According to PBEsol, CuNi2Sc3 in P-3m1 has a DOS near E_F (about ±0.4 eV) of 0.714 states/eV per atom.

According to PET-OMAD-S (machine-learned potential), Nb4TaC5 in I4/m has a G_Hill of 138.6 GPa, a Young's modulus (Voigt–Reuss–Hill average) of 356.2 GPa, a stiffness matrix element C11 of 521.9 GPa, a stiffness matrix element C12 of 173.6 GPa, a stiffness matrix element C13 of 131.9 GPa and a stiffness matrix element C33 of 568.8 GPa.

According to HSE06, BiLaO4 in C2/c (+0.5% uniaxial strain parallel to [010]) has a longest Bi bond length in the first coordination shell of 2.352 Å and a mean transverse strain ε_trans of -0.148 %.

At the HSE06 level, Ir2FeCr in Pmmm (+1% (001) biaxial strain) (remark: doubtful: the run may have ended in a false, metastable or unconverged electronic or spin state) shows a maximum local spin moment of 3.461 μ_B.

According to TASK, CuLi2Cl3 in I4/mmm has an orientationally averaged effective hole mass (harmonic average) of 1.072 mₑ.

According to PBEsol+DMFT, Ti3Sn in Pm-3m has a largest local d moment surviving at long times in the paramagnet of 0.374 μ_B, a max. instantaneous d moment of 1.699 μ_B and a m*/m_band of 1.347.

According to PET-OMAD-S (machine-learned potential), Ga5InBP7 in R3m has a formation energy from the elements of -0.24 eV per atom.

At the r2SCAN+rVV10 level, PdPt2Fe8Mn in Amm2 (applied [001]–[010] shear of +6.75%) (remark: not the ground state; doubtful: the cells may differ in a second way, such as a distortion that only some of them made, so their differences needn't come from the stated change) shows a DOS near E_F (about ±0.4 eV) of 0.667 states/eV per atom.

According to MACE-MPA-0 (machine-learned potential), Co2Ni5SiGe3 in P3m1 has a mean atomic volume of 12.3 Å³ per atom.

According to LDA, TiPtPb in F-43m has a G_Hill of 48.41 GPa, a Young's modulus (Voigt–Reuss–Hill average) of 130.9 GPa, a stiffness matrix element C11 of 201.3 GPa, a stiffness matrix element C12 of 120.0 GPa and a stiffness matrix element C44 of 54.38 GPa.

According to LAK, BiLaS in P4/nmm (-1.6% (001) biaxial strain) (remark: doubtful: the k-mesh, or the interpolation on it, may be too coarse) has a DOS near E_F (about ±0.2 eV) of 0.077 states/eV per atom.

At the r²SCAN level, In2Co4Y2La in C2/m shows a formation energy from the elements of -0.21 eV per atom.